Simulation summary

[DFT (PBEsol)] CaPt3P (P4mm): density of states within about 0.2 eV of the Fermi energy = 0.464 states/eV per atom, modulus of rigidity (Hill average) = 64.58 GPa, VRH-averaged elastic modulus E = 171.1 GPa, C11 = 218.9 GPa, C12 = 114.0 GPa, C13 = 131.6 GPa
[HSE06+D3(BJ)] trigonal NbMoS3Se (No. 156), uniaxial strain ∥ [11-20]: +1.5%, transverse dimensions constant: density of states within about 0.2 eV of the Fermi energy = 0.370 states/eV per atom, E_strain = 2.778 meV/atom, longitudinal stress in uniaxial tension (+) or compression (−) = 3.162 GPa
[hybrid DFT (HSE06)] tetragonal TaFeIr2 (No. 119), at the lattice parameters of CrFeIr2: density of states within about 0.2 eV of the Fermi energy = 0.258 states/eV per atom, spin polarisation in the vicinity of the Fermi level = -13.35 %, maximum local spin moment = 3.324 Bohr magnetons
[TASK] monoclinic In2GaAsBi2 (No. 8), at the lattice parameters of In2GaAsSb2: density of states within about 0.2 eV of the Fermi energy = 0.329 states/eV per atom
[HSEsol] hexagonal Au3Pd2In (No. 187), at the lattice parameters of Au3Ag2In: density of states within about 0.2 eV of the Fermi energy = 0.284 states/eV per atom
[DFT (LDA)] costibite CoSbS: density of states within about 0.2 eV of the Fermi energy = 0.185 states/eV per atom
[DFT (PBEsol)] BaPd5 (P6/mmm): density of states within about 0.2 eV of the Fermi energy = 0.937 states/eV per atom, modulus of rigidity (Hill average) = 49.36 GPa, VRH-averaged elastic modulus E = 130.5 GPa, C11 = 165.9 GPa, C12 = 86.46 GPa, C13 = 96.77 GPa
[WC] tetragonal LaGa3Al (No. 107): density of states within about 0.2 eV of the Fermi energy = 0.374 states/eV per atom
[MS1] orthorhombic BaSrPdAg (No. 38), under biaxial strain of +2% in the (001) plane: density of states within about 0.2 eV of the Fermi energy = 0.528 states/eV per atom, Fermi-surface average of vF = 4.692 10⁵ m/s, E_strain = 3.546 meV/atom, average of the two in-plane principal stresses (tension taken as positive) = 0.859 GPa
[hybrid DFT (HSE06)] cubic ScPtAgIn (No. 216): density of states within about 0.2 eV of the Fermi energy = 0.402 states/eV per atom, Fermi-surface average of vF = 7.113 10⁵ m/s, modulus of rigidity (Hill average) = 38.54 GPa, VRH-averaged elastic modulus E = 104.7 GPa, C11 = 144.3 GPa, C12 = 112.4 GPa
[DFT (PBEsol)] TaNbMn2 (P4/mmm), on the lattice of HfNbMn2: density of states within about 0.2 eV of the Fermi energy = 0.315 states/eV per atom
[DFT (r2SCAN)] Sr2MgAu (R3m): density of states within about 0.2 eV of the Fermi energy = 0.696 states/eV per atom, Fermi-surface average of vF = 4.921 10⁵ m/s, direction-averaged Drude plasma frequency = 4.043 eV, Drude ħω_p (ab-plane component) = 4.117 eV, Drude plasma frequency for light polarized along c = 3.889 eV, direction-averaged resistivity scaling figure of merit (ρ0λ) = 18.77 10⁻¹⁶ Ω m²
[AM05] tetragonal NbNi2Si2 (No. 139): density of states within about 0.2 eV of the Fermi energy = 0.586 states/eV per atom
[DFT (LDA)] MgSn2Se3 (P-3m1): density of states within about 0.2 eV of the Fermi energy = 0.036 states/eV per atom
[HISS] Cu2Al3 (I4/mmm): density of states within about 0.2 eV of the Fermi energy = 0.292 states/eV per atom
[vdW-DF-cx] tetragonal LaFeGa5 (No. 123), at the lattice parameters of ScFeGa5: density of states within about 0.2 eV of the Fermi energy = 0.436 states/eV per atom
[DFT (PBEsol)] tetragonal CaLaLuZn (No. 139): density of states within about 0.2 eV of the Fermi energy = 1.141 states/eV per atom, modulus of rigidity (Hill average) = 22.03 GPa, VRH-averaged elastic modulus E = 54.36 GPa, C11 = 68.04 GPa, C12 = 22.78 GPa, C13 = 21.16 GPa
[hybrid DFT (HSE06)] trigonal Ta2NbMoP4 (No. 156): density of states within about 0.2 eV of the Fermi energy = 0.270 states/eV per atom
[DFT (PBEsol)] tetragonal NiCuIn4 (No. 123): density of states within about 0.2 eV of the Fermi energy = 0.352 states/eV per atom, direction-averaged Drude plasma frequency = 7.441 eV, Drude ħω_p (ab-plane component) = 7.568 eV, Drude plasma frequency for light polarized along c = 7.178 eV, direction-averaged resistivity scaling figure of merit (ρ0λ) = 9.887 10⁻¹⁶ Ω m², product of resistivity and electron mean free path in the ab plane = 9.549 10⁻¹⁶ Ω m²
[DFT (PBEsol)] Sr2AgSn3 (Cm): density of states within about 0.2 eV of the Fermi energy = 0.512 states/eV per atom, direction-averaged Drude plasma frequency = 3.115 eV, direction-averaged resistivity scaling figure of merit (ρ0λ) = 23.89 10⁻¹⁶ Ω m²
[LAK] tetragonal Sc3Ir2Ga (No. 123) (remark: doubtful): density of states within about 0.2 eV of the Fermi energy = 0.363 states/eV per atom
[rMS-RPBEl] Y3In2Al (P4/mmm): density of states within about 0.2 eV of the Fermi energy = 0.529 states/eV per atom
[MS-PBEl] orthorhombic TiNbC2 (No. 25): density of states within about 0.2 eV of the Fermi energy = 0.775 states/eV per atom, Fermi-surface average of vF = 2.784 10⁵ m/s
[hybrid DFT (HSE06)] tetragonal PdAuAg (No. 107): density of states within about 0.2 eV of the Fermi energy = 0.293 states/eV per atom, Fermi-surface average of vF = 10.07 10⁵ m/s
[DFT (r2SCAN)] orthorhombic Fe5Pt (No. 65): density of states within about 0.2 eV of the Fermi energy = 0.401 states/eV per atom, spin polarisation in the vicinity of the Fermi level = -35.42 %, maximum local spin moment = 2.986 Bohr magnetons
[hybrid DFT (HSE06)] SiZrCN (R3m), on the lattice of AlZrCN: density of states within about 0.2 eV of the Fermi energy = 0.255 states/eV per atom, Fermi-surface average of vF = 6.502 10⁵ m/s
[hybrid DFT (HSE06)] Fe2Cu3 (I4/mmm): density of states within about 0.2 eV of the Fermi energy = 0.366 states/eV per atom, spin polarisation in the vicinity of the Fermi level = -35.82 %, maximum local spin moment = 3.305 Bohr magnetons
[HSE12s] tetragonal Pd4AuCu (No. 123): density of states within about 0.2 eV of the Fermi energy = 0.514 states/eV per atom
[BEEF-vdW] cubic CaLiLuIn (No. 216): density of states within about 0.2 eV of the Fermi energy = 0.619 states/eV per atom, Fermi-surface average of vF = 4.056 10⁵ m/s, modulus of rigidity (Hill average) = 25.63 GPa, VRH-averaged elastic modulus E = 62.43 GPa, C11 = 56.83 GPa, C12 = 26.97 GPa
[DFT (r2SCAN)] tetragonal TaNb2W3 (No. 123): density of states within about 0.2 eV of the Fermi energy = 0.692 states/eV per atom
[DFT (r2SCAN)] orthorhombic CoPd5GeSi2 (No. 38): density of states within about 0.2 eV of the Fermi energy = 0.426 states/eV per atom
[hybrid DFT (HSE06)] orthorhombic La2ZnCd (No. 25), at the lattice parameters of La2ZnIn: density of states within about 0.2 eV of the Fermi energy = 1.013 states/eV per atom, Fermi-surface average of vF = 3.265 10⁵ m/s